Calculations on MoCo2Ru [P4/mmm] with r2SCAN yield a unscreened plasma energy of free electrons of 5.72 eV, a least unscreened plasma energy over polarisations of 5.65 eV, a lowest plasmon of 9.61 eV, a plasmonic quality −ε1/ε2 at 633 nm of 0.08, a sunlight absorbed by an opaque piece of 31 % and a daylight through a 10 nm film of 8 %.
Calculations on Ni2AgAl3 [P4/mmm] with r2SCAN yield a unscreened plasma energy of free electrons of 6.98 eV, a lowest plasmon of 17.09 eV, a sunlight absorbed by an opaque piece of 38 %, a daylight through a 10 nm film of 28 %, a width of hyperbolic range of 0.00 eV and a mean interband ε2 from 800 to 2500 nm of 7.0.
With r2SCAN, we obtain for PtIn6Ge2 [P-62m] a unscreened plasma energy of free electrons of 5.48 eV, a least unscreened plasma energy over polarisations of 5.20 eV, a lowest plasmon of 12.75 eV, a plasmonic quality −ε1/ε2 at 633 nm of 0.75, a sunlight absorbed by an opaque piece of 23 % and a daylight through a 10 nm film of 12 %.
Calculations on Mg3Cu4Al7 [C2/m] with r2SCAN yield a unscreened plasma energy of free electrons of 5.73 eV, a least unscreened plasma energy over polarisations of 4.94 eV, a lowest plasmon of 14.83 eV, a plasmonic quality −ε1/ε2 at 633 nm of 0.59, a sunlight absorbed by an opaque piece of 25 % and a daylight through a 10 nm film of 13 %.
Calculations on Mg5Ag4Au [P4/mmm] with r2SCAN yield a unscreened plasma energy of free electrons of 8.06 eV, a least unscreened plasma energy over polarisations of 7.90 eV, a lowest plasmon of 7.99 eV, a plasmonic quality −ε1/ε2 at 633 nm of 0.86, a sunlight absorbed by an opaque piece of 17 % and a daylight through a 10 nm film of 21 %.
With r2SCAN, we obtain for Ti8Si [I4/mmm] a unscreened plasma energy of free electrons of 2.89 eV, a least unscreened plasma energy over polarisations of 2.83 eV, a lowest plasmon of 17.52 eV, a plasmonic quality −ε1/ε2 at 633 nm of 0.12, a sunlight absorbed by an opaque piece of 39 % and a daylight through a 10 nm film of 24 %.
Calculations on Sc2NiAs [Amm2] with r2SCAN yield a unscreened plasma energy of free electrons of 3.00 eV, a least unscreened plasma energy over polarisations of 2.06 eV, a lowest plasmon of 16.19 eV, a sunlight absorbed by an opaque piece of 51 %, a daylight through a 10 nm film of 24 % and a width of hyperbolic range of 0.11 eV.
With r2SCAN, we obtain for ScZrCu3 [C2/m] a unscreened plasma energy of free electrons of 2.34 eV, a least unscreened plasma energy over polarisations of 2.02 eV, a lowest plasmon of 14.10 eV, a plasmonic quality −ε1/ε2 at 633 nm of 0.24, a sunlight absorbed by an opaque piece of 42 % and a daylight through a 10 nm film of 30 %.
With r2SCAN, we obtain for Y2RhGeSi [C2/m] a unscreened plasma energy of free electrons of 2.82 eV, a least unscreened plasma energy over polarisations of 2.38 eV, a lowest plasmon of 15.65 eV, a sunlight absorbed by an opaque piece of 51 %, a daylight through a 10 nm film of 32 % and a width of hyperbolic range of 0.00 eV.
Calculations on Ti3PtN [Pm-3m] with r2SCAN yield a unscreened plasma energy of free electrons of 3.60 eV, a lowest plasmon of 11.75 eV, a sunlight absorbed by an opaque piece of 46 %, a daylight through a 10 nm film of 22 % and a mean interband ε2 from 800 to 2500 nm of 29.
With r2SCAN, we obtain for ordered Ba0.5Sr0.5Pt5 [Pmmm] a unscreened plasma energy of free electrons of 4.54 eV, a least unscreened plasma energy over polarisations of 4.20 eV, a lowest plasmon of 22.60 eV, a plasmonic quality −ε1/ε2 at 633 nm of 0.31, a sunlight absorbed by an opaque piece of 34 % and a daylight through a 10 nm film of 20 %.
Calculations on CaNiPtSi2 [I-4m2] with r2SCAN yield a unscreened plasma energy of free electrons of 4.99 eV, a least unscreened plasma energy over polarisations of 4.90 eV, a lowest plasmon of 16.57 eV, a plasmonic quality −ε1/ε2 at 633 nm of 0.57, a sunlight absorbed by an opaque piece of 39 % and a daylight through a 10 nm film of 44 %.